α-quartz SiO2(10-10) with 7.6 vicinal silanols per nm², after replacing 0.8 OH per nm² by Cl, reaction OH(surface) + HCl(g) → Cl(surface) + H2O(g), 1.31 nm² cell
functional: HSE06//r2SCAN+rVV10
remark: not checked against measurements
cumulative average reaction energy up to this coverage, starting from zero: 0.57 eV

bare (001) surface of monoclinic HfO2, surface Hf atom (bonded to 5 O, and to C of the adsorbate; 0.8 Å below the adsorbate-free surface's top heavy atom) beside intact adsorbed AlMe3, adsorption density 0.95 nm⁻²
functional: r2SCAN+rVV10
remark: the surface is metastable, as it has a lower form; at best metastable, as a reacted form is lower
shortest Hf-O bond distance: 1.99 angstrom
maximum Hf–O bond length: 2.43 angstrom
length of the Hf-C bond to the adsorbed species: 2.43 angstrom